DFT results

At the rev-vdW-DF2//r2SCAN+rVV10 level, a neutral Al atom on Si's site in clean Si(001)-2×1, with its top two layers of Ge (2.36 nm² cell) (remark: r2SCAN+rVV10 missed its lab check; includes a rearrangement of the surface) shows a segregation energy from the ninth to the third atomic layer (under a dimer row), negative if favourable of -0.42 eV.